{"formula": "the gas-phase dissociation FeF2(CO)2 → FeF(CO)2 + F", "xc": "r2SCAN-D4//ωB97X-D3(BJ)", "remark": "not checked against measurements; a ground state's spin is unsure", "bond dissociation energy at 0 K [eV]": 4.19}
{"formula": "gas-phase dissociation VCl3(NMe2) → VCl3 + NMe2", "xc": "PBE0-D3(BJ)//ωB97X-D3(BJ)", "remark": "not checked against measurements", "bond dissociation energy at 0 K [eV]": 2.66}
{"formula": "gas-phase dissociation SiEtCl2 → SiEtCl + Cl", "xc": "ωB97M-V//ωB97X-D3(BJ)", "remark": "not checked against measurements", "bond dissociation energy at 0 K [eV]": 3.28}
{"formula": "the gas-phase dissociation AsI3 → AsI2 + I", "xc": "r2SCAN-D4//ωB97X-D3(BJ)", "remark": "not checked against measurements", "bond dissociation energy at 0 K [eV]": 1.85}